Calculated properties

Formula, Space group, System, Theory, Remark, Work function φ [eV]
RhGaSe3, -, "Sn substituting for Ga in a sheet, 1 in 4", DFT-r2SCAN, -, 5.14
tetragonal MgLa2Al intermetallic, P4/mmm, "(110) face, 5.3 Å slab", DFT-HSE06, -, 3.26
SrCo2Ga2, P4/nmm, "(100) surface, 4.2 Å film", DFT-HSE06, doubtful, 2.56
trigonal NiCu5 intermetallic, P-3m1, "(11-20) face, 5.0 Å slab", DFT-HSE06, doubtful, 4.24